transition-state theory on PBEsol run on Co/Ni(2 ML)/Cu(100) (single adatom, pseudomorphic film) (remark: not checked against measurements; the added element's arrangement is assumed; the prefactor is assumed, and may be tenfold off) finished: rate per path of exchange with a surface atom (25 °C) = 9.7 s⁻¹, rate per path of exchange with a surface atom (100 °C) = 2100 s⁻¹, rate per path of exchange with a surface atom (250 °C) = 920000 s⁻¹, rate per path of exchange with a surface atom (400 °C) = 2.7e+07 s⁻¹
transition-state theory on r2SCAN+rVV10 run on Si(001)-(2×1) reconstructed surface with no other adsorbates, reaction AlCl2* → AlCl* + Cl* (decomposition of an adsorbed fragment; the group's Cl moves to a surface Si atom that is three or more bonds from its site) at neighbouring atoms of two dimers in one row (Si-AlCl2 and Si-Cl), 2.36 nm² cell (remark: this method missed its lab check on barriers; a higher saddle may lie on the way; the surface rearranged as it relaxed) finished: log10 of the rate constant of crossing the barrier in s⁻¹ (400 °C) = 11.1, log10 of the rate constant of crossing the barrier in s⁻¹ (600 °C) = 11.3, log10 of the rate constant of crossing the barrier in s⁻¹ (800 °C) = 11.4, log10 of the rate constant of crossing the barrier in s⁻¹ (1000 °C) = 11.5